crystal; symmetry; method; result
Ba5Rh3; P63/mcm; r²SCAN; maximum ρλ over the transport axes 45.3 ×10⁻¹⁶ Ω m²
FeHfP; #62; r²SCAN; maximum ρλ over the transport axes 38.4 ×10⁻¹⁶ Ω m²
SrInAl; Pnma; r²SCAN; maximum ρλ over the transport axes 66.6 ×10⁻¹⁶ Ω m²
YCoNiSi2; I-4m2; r²SCAN; "maximum ρλ over the transport axes 15.5 ×10⁻¹⁶ Ω m²; current spin polarisation P 29 %"
Cu₂InS₄Sn; #121; r²SCAN; maximum ρλ over the transport axes 68.9 ×10⁻¹⁶ Ω m²
Co₂La₈Mg; #12; r²SCAN; "maximum ρλ over the transport axes 36.6 ×10⁻¹⁶ Ω m²; current spin polarisation P 3 %"
Cu₅Pd; #12; r²SCAN; maximum ρλ over the transport axes 9.78 ×10⁻¹⁶ Ω m²
AuCu₆Rh; #123; r²SCAN; maximum ρλ over the transport axes 11.4 ×10⁻¹⁶ Ω m²
MgSe₈Ta₄; #194; r²SCAN; maximum ρλ over the transport axes 87.8 ×10⁻¹⁶ Ω m²
Au₂LaPd; #59; r²SCAN; maximum ρλ over the transport axes 22.6 ×10⁻¹⁶ Ω m²
ThCr2Si2-type HoIr₂Si₂; -; r²SCAN; maximum ρλ over the transport axes 20.5 ×10⁻¹⁶ Ω m²
Ag₄PdSr; #187; r²SCAN; maximum ρλ over the transport axes 16.4 ×10⁻¹⁶ Ω m²